First-principles data

- Y<sub>2</sub>MnRe<sub>3</sub>Al<sub>4</sub>C<sub>2</sub> (Fmmm): MACE-MPA-0 (machine-learned potential) (remark: without LO-TO splitting) top optical phonon 691 cm-1